| compound | symmetry | method | remark | volume per atom [Å³ per atom] |
|---|---|---|---|---|
| HfPt4Se9Te | P3m1 | GFN1-xTB (tight binding) | doubtful: it relaxed to a cell whose proportions differ from the given one's by over 8% | 20.0 |
| RaSe2 | C2/c | AM05 | - | 35.1 |